4H-CSi, 4 GPa | PBEsol | lattice constant a: 3.062 Å | lattice constant c: 10.02 Å | density: 3.273 g/cm³ | mean distance to the nearest neighbour: 1.875 Å | shortest distance from Si to its first shell of neighbours: 1.873 Å | longest distance from Si to its first shell of neighbours: 1.884 Å [experiment: CSi (4-layer polytype, P63mc) at ambient pressure: density 3.2 g/cm³ (ceramic, sintered, mixed 4H/6H, powder with 1.69 wt% O); CSi (4H, P63mc) at ambient pressure: a = 3.08 Å (may contain about 1 at% Al, X-ray diffraction)]
monoclinic Ge₄SiSn₅ (Cm, monoclinic), +3% [010] uniaxial strain | r2SCAN | longest distance from Sn to its first shell of neighbours: 2.836 Å | mean transverse strain: -0.665 %
trigonal HgS₂Zn (P3m1, trigonal) | PW91 | calculated band gap: 0.5 eV
monoclinic C₃GeO₈ (C2, monoclinic) | MACE-MPA-0 (machine-learned potential) | volume: 9 Å³ per atom
In2GaP3 (P3m1) | HSE06@PBE | calculated band gap: 1.3 eV
rhombohedral Ge₂Si₂Sn (R3m, rhombohedral), 1 GPa | r2SCAN | volume: 24 Å³ per atom
monoclinic As₃PS₁₂Zr₂ (Pm, monoclinic), strained +2.25% in shear between [001] and [010] | r2SCAN+D3(BJ) (remark: without LO-TO splitting) | highest zone-center phonon frequency: 631 cm⁻¹
trigonal Ge₆Si₅Sn (P3m1, trigonal) | GFN1-xTB (tight binding) | lowest optical phonon at the zone centre (negative if imaginary): 30.45 cm⁻¹
cubic Hf₂Pd (Fm3̄m, cubic) | rev-vdW-DF2 | density of states within about 0.2 eV of the Fermi level: 1.494 states/eV per atom | mean Fermi velocity: 3.058 10⁵ m/s
trigonal Ge₂SbScTe₅ (P3m1, trigonal) | LDA (remark: doubtful: the gap is so narrow that the bands may be inverted) | hole mass (harmonic mean over directions): 0.076 m_e
Al2B3N3P2 (Cm), at 5 GPa | r2SCAN | lattice constant a: 9.693 Å | lattice constant b: 3.042 Å | lattice constant c: 7.487 Å | density: 3.204 g/cm³ | mean distance to the nearest neighbour: 1.702 Å
triclinic As₂In₃Sb (P1, triclinic), biaxially strained by +2.25% in the (010) plane, cell otherwise fixed | PET-OMat-S+D3(BJ) (machine-learned potential) | energy relative to the unstrained cell: 10.51 meV/atom | mean in-plane stress, positive in tension: 2.309 GPa